[r2SCAN] cubic Rh3Pt [Pm-3m]: reflectance (450 nm) = 77 %, reflectance (550 nm) = 81 %, reflectance (633 nm) = 81 %, reflectance (650 nm) = 81 %